fcc platinum (100)/tin selenide (010) [Cmcm]; r2SCAN+rVV10 with HSE06 band edges (remark: this method failed a lab check: a barrier's change between two metals on one substrate); n-SBH: 0.08 eV; p-SBH: 0.41 eV
trigonal zirconium disulfide (0001)/orthorhombic InGaN2 (010) [wurtzite (10-10)] heterojunction; r2SCAN+rVV10 with HSE06 band edges; ΔE_v (ZrS2 relative to InGaN2): -0.75 eV; ΔE_c (ZrS2 relative to InGaN2): -0.67 eV